When triclinic GaSe2 [P-1] is calculated with r2SCAN+D4, the modulus of rigidity is 13 GPa and the E-modulus is 33 GPa.
When HgZn3Si21P3 [P-31m] is calculated with r2SCAN+rVV10, the calculated energy band gap is 0.4 eV.
We ran DFT (r2SCAN) on tetragonal YHfAu5 [P4/nmm] and found that its bulk modulus B is 137 GPa.
When chalcopyrite CuBSe2 [I-42d] is calculated with HSE06+D3, the net magnetization is 0.0 Bohr magnetons per atom.
When 6H-strontium manganese trioxide [P63/mmc] is calculated with hybrid DFT (HSE06), the average volume per atom is 11 A^3/atom.
We ran DFT (r2SCAN) on a triclinic Li18Cd11Sn9SbHS39(010) slab [P1] and found that its specific surface energy is 0.5 J/m^2.
When tetragonal Be2SnGe2As2Te [P-4m2] is calculated with r2SCAN+rVV10, the bulk modulus B is 67 GPa.
When monoclinic CaMnSiO5 [C2/c] is calculated with PBE0, the calculated energy band gap is 4.0 eV.
When substitutional Cr on the Y site in monoclinic YBiO4 [P2/c] is calculated with derived from HSE06, and from the study of a defect (r2SCAN, against HSE06's band edges), the depth of the Cr acceptor level from the nearest band edge is 0.07 eV.
When the (111) surface of PaPd6Sn [Fm-3m] is calculated with DFT (r2SCAN), the specific surface energy is 1.2 J/m^2.
We ran DFT (r2SCAN) on trigonal Li2ScO2F [P-3m1] and found that its formation energy is -3.2 eV per atom.
We ran hybrid DFT (HSE06) on triclinic Ba12Sr4Ca7Mo8O45(BO3) [P1] and found that its D_calc is 5.44 g/cm3 and its formation energy with respect to competing phases is 39 meV atom⁻¹.